GGA-PBEsol predicts that monoclinic Be2MgZn2O5 [No. 8] (+3% biaxial strain parallel to (001), zero out-of-plane strain) has an average nearest-neighbor distance of 1.791 Å, a d_min(Zn–first shell) of 1.977 Å and a maximum first-shell bond length around zinc of 2.023 Å.